crystal	case	functional	remark	impurity–vacancy binding energy with a neighboring V_Pd (positive values mean attraction) [eV]
Ag_Pd in a-Pd₈₀Si₂₀	mean of the per-site values	RPBE on r2SCAN geometries	not checked against measurements; a learned potential made the glass; some hops differ from the host atom's; only 2 sites gave a value; sites were chosen for an easy hop of the host's atom	0.10
In_Pd in a-Pd₈₀Si₂₀	mean of the per-site values	r2SCAN	not checked against measurements; a learned potential made the glass; only 2 sites gave a value; sites were chosen for an easy hop of the host's atom	0.19